Simulation summary

Compound; Space group; Method; Enthalpy of formation [eV atom⁻¹]
Cu2BeGeSe4; No. 82; r2SCAN; -0.46
RbNa6Zn8InF24; R3; r2SCAN+rVV10; -2.73